amorphous oxide of In and Ga in the atomic ratio 1:5, Ga atom (bonded to 4 O; 3.87 Å from the defect) at interstitial H (charge -1; as H on metal; nearest metals Ga at 1.5 Å, In at 2.5 Å, Ga at 2.8 Å, Ga at 2.9 Å and Ga at 3.2 Å) by HSE06 on r²SCAN geometries (remark: such values missed their lab check; a learned potential made the glass; usually not the lowest form at this charge) -> quadrupole coupling C_Q of ⁷¹Ga -25.4 MHz